initially bare TiN(100), after 5.6 exchanges per nm² of N for O, one impact of a neutral 25 eV Ar atom, incident along the normal, aimed at a point 0.1 Å from the highest Ti atom, on a line that passes 0.10 Å from Ti 0.2 Å below the top and 1.94 Å from N at the top, slab at 0 K; r²SCAN molecular dynamics (remark: one trajectory, not a mean); maximum recoil energy of any O target atom 0.68 eV